Calculated properties

Q: What does r²SCAN give for the tetragonal (P42/nmc) phase of Hf₀.₂₅Zr₀.₇₅O₂ doped with La on 12.5% of cation sites, with 3.12% of the O sites vacant for charge compensation (stress-free, one quasi-random Zr21Hf7La4O62 cell) (remark: the same calculation in r2SCAN+rVV10 missed its lab check; the tetragonal cell is distorted, and is tetragonal only on average)?
A: The mean static permittivity (at fixed strain) is 35.7, the lowest principal static permittivity (at fixed strain) is 29.9, the middle principal static permittivity (at fixed strain) is 34.7 and the highest principal static permittivity (at fixed strain) is 42.4.

Q: What does rev-vdW-DF2 give for the band of the Si-Si stretch of SiH3 bonded to Si (mixed with the Ge-Si stretch of SiH2 bonded to Ge and Si; one mode per cell) at the reacting site after the step Si2H6(g) → Si2H5* + H* (at two bonded surface atoms (bare Si and bare Ge)) on H/Si(110) (H-capped everywhere but the reacting site) (1.3 nm² cell) (remark: not checked against measurements; the product may have lower forms)?
A: The infrared intensity (per cell, field normal to the surface) is 0.9 km/mol.

Task: estimate the r²SCAN+rVV10 result for Mg-doped polar orthorhombic (Pca2_1) HfO₂ with Mg on 3.12% of cation sites, compensating vacancies on 1.56% and uncompensated vacancies on 3.12% of the O sites (stress-free, one quasi-random Hf31MgO61 cell) (remark: not checked against measurements).
Answer: mean static permittivity (at fixed strain) 21.0, mean optical permittivity 4.99, static permittivity along the long axis a (at fixed strain) 18.6, static permittivity along b (at fixed strain) 22.2 and static permittivity along the polar axis c (at fixed strain) 22.1

Q: What does r²SCAN+rVV10 give for the etch step (*Ge)SiHCl2 + HCl(g) → *GeH + SiHCl3(g) (HCl breaking the last Si-Ge back bond) on Ge(111) surface with each topmost Ge atom bonded to one H atom (1.25 nm² cell)?
A: The change in the cell's outward dipole (at the transition state, from the surface before the step) is -0.36 e Å, the Hirshfeld charge of the reacting Ge atom (at the transition state) is 0.07 e, the Hirshfeld charge of the reacting Si atom (at the transition state) is 0.29 e, the Hirshfeld charge of the reacting Cl atom (at the transition state) is -0.24 e, the Hirshfeld charge of the reacting H atom (at the transition state) is -0.04 e and the change in the cell's outward dipole (after the step, with any gaseous product gone, from the surface before the step) is 0.15 e Å.

Q: What does PBEsol give for the band of the symmetric C-H stretch of CH2 bonded to two C (mixed with the C-H stretch of CH2 bonded to two C; one mode per cell) at the reacting site after the step Ru(chd)(CO)3 → Ru(chd)(CO)2* + CO (chd = 1,3-cyclohexadiene) on (0001) face of beta-Si₃N₄ carrying 6.0 NH₂ sites and 6.0 NH sites per nm² (1.5 nm² cell) (remark: such values missed their lab check in r2SCAN+rVV10; the product may have lower forms)?
A: The harmonic wavenumber is 2909 cm-1.

Q: What does r²SCAN+rVV10 give for a parallel bilayer of MgBr2 sliding from AbC AbC to AbC BcA stacking (sites lettered from the bottom, anions in capitals) (remark: not checked against measurements)?
A: The interlayer binding energy (in AbC AbC stacking) is 11.03 meV/Å², the sliding barrier (out of AbC AbC stacking) is 11.23 meV per unit cell, the sliding barrier per area (out of AbC AbC stacking) is 0.888 meV/Å², the sliding barrier (out of AbC BcA stacking) is 10.31 meV per unit cell and the peak interlayer shear stress (out of AbC AbC stacking) is 203 MPa.

Task: estimate the r²SCAN result for interstitial hydrogen in amorphous indium tin oxide (In:Sn = 5:1) (mean over O sites bonded to 3 In) (remark: a learned potential made the glass; not checked against measurements).
Answer: energy relative to the average O site (charge +1) -0.32 eV

Q: What does HSEsol give for Mg on Al's site next to Mg on Al's site in α-Al2O3 in R-3c (in its lowest form at each charge) (remark: the spin is unsure; the supercell may bias an open shell's anisotropy; not checked against measurements)?
A: The slope of the formation energy with tensile biaxial strain in the (001) plane (charge +1, Fermi level at the valence band top) is -209 meV/%, the slope of the formation energy with tensile strain under uniaxial stress along [100] (charge +1, Fermi level at the valence band top, minimum over orientations) is -112 meV/% and the slope of the formation energy with tensile strain under uniaxial stress along [100] (charge +1, Fermi level at the valence band top, maximum over orientations) is -50 meV/%.

Task: estimate the r²SCAN result for an O atom (bonded to 4 Zn; 3.86 Å from the defect) at an O vacancy holding two H (charge +2; as one H on metal and a hydroxyl; the missing O was bonded to 3 In and 1 Zn; nearest metals Zn at 1.7 Å, In at 2.0 Å, In at 2.6 Å, In at 3.0 Å and In at 3.6 Å) in amorphous In-Zn-O with In:Zn = 1:3 (remark: not checked against measurements; a learned potential made the glass; without the cell's charged background, about 0.2 eV higher per unit of positive charge; with the core hole its sign may differ).
Answer: initial-state O 1s binding-energy shift (relative to its element's mean in the defect-free film) 0.07 eV and initial-state O 1s binding-energy shift (relative to the same atom without the defect) -0.04 eV

Q: What does PBE0-D3(BJ)/SMD//B3LYP-D4 with 12 explicit outer waters give for Mo(OH)₄(H₂O)₂ + C₃H₄O₄ = MoO(C₃H₂O₄)(H₂O)₃ + 2 H₂O (aqueous) (ligand, in any protonation state: malonate) (remark: not checked against measurements, and ωB97M-V/SMD's mean absolute error on binding constants is 2.5 log units)?
A: The log10 of the equilibrium constant at 25 °C is 3.9.

Task: estimate the BEEF-vdW on rev-vdW-DF2 geometries result for an ordered monolayer of the phosphonic acid C12H27O3P (R-PO(OH)2 → RPO3H* + ½ H2, R = dodecyl) on unmodified NiAl (110) surface (4.33 molecules per nm², 1 per cell) (remark: not checked against measurements).
Answer: reaction energy per molecule (from the uncoated surface and the gas, negative if favourable) -2.88 eV and work function of the uncoated surface 4.93 eV

Task: estimate the ωB97M-V/SMD//B3LYP-D4 with no outer waters result for the aqueous conversion of [Co(H3SiO4)(OH)(H2O)4]⁺ (octahedral, singlet, ligand bound by 1 O, protonated at O ×3) to [Co(H3SiO4)(OH)(H2O)4]⁺ (octahedral, quintet, ligand bound by 1 O, protonated at O ×3) (ligand, in any protonation state: silicate) (remark: not checked against measurements).
Answer: standard Gibbs energy change at 25 °C 6.8 kJ/mol

Task: estimate the r²SCAN molecular dynamics result for one impact of a neutral 5 eV H atom on bare Si0.5Ge0.5(100), with buckled dimers (p(2×2)) (incident along the normal, aimed at a point 0.1 Å from the highest Si atom, on a line that passes 0.10 Å from Si 0.9 Å below the top and 1.97 Å from Ge 3.1 Å below the top, slab at 0 K) (remark: not checked against measurements; one trajectory, not a mean).
Answer: kinetic energy of the reflected H 4.52 eV, share of its energy that the reflected H keeps 90.4 %, exit angle of the reflected H (from the normal) 20 degrees and scattering angle of the reflected H (from its incident direction) 160 degrees

Task: estimate the PBEsol on rescaled RPBE geometries result for He at a vacancy trap site in cobalt in Fm3̄m (ferromagnetic, vacancies in equilibrium, under 1 bar of He, if no compound forms) (remark: not checked against measurements).
Answer: log10 of the solubility in He atoms per host atom (100 °C) -60.8, log10 of the solubility in He atoms per host atom (400 °C) -36.4 and log10 of the solubility in He atoms per host atom (800 °C) -25.0

Q: What does r²SCAN ΔSCF on r²SCAN+rVV10 geometries give for an N atom (in C4H12N2Ti; bonded to 2 C and Ti, and to W of the surface) of the adsorbed product of the step Ti(NMe2)3* → Ti(NMe2)2* + NMe2* (earlier: Ti(NMe2)4 dissociates at its bond to NMe2) on bare W(110) (coverage 0.88 per nm²) (remark: not checked against measurements; the product may have lower forms)?
A: The core-level N 1s binding-energy shift (relative to N bonded to 2 C and Ti in gaseous Ti(NMe2)4, after adding the adsorbate-free surface's work function) is 0.53 eV, the initial-state part of the N 1s shift (relative to N bonded to 2 C and Ti in gaseous Ti(NMe2)4, after adding the adsorbate-free surface's work function) is 2.58 eV and the final-state (screening) part of the N 1s shift (relative to N bonded to 2 C and Ti in gaseous Ti(NMe2)4, after adding the adsorbate-free surface's work function) is -2.05 eV.

Q: What does rev-vdW-DF2 give for the band of the rock of CH3 bonded to C (mixed with the twist of CH2 bonded to C and three Mo; the lower in wavenumber of 2 such; one mode per cell) at the reacting site before the step Et* + H* → C2H6 (earlier: C2H6 dissociates at a bond to H) on Mo(110) with no preadsorbed species (1.1 nm² cell) (remark: not checked against measurements)?
A: The infrared intensity (per cell, field normal to the surface) is 0.0 km/mol.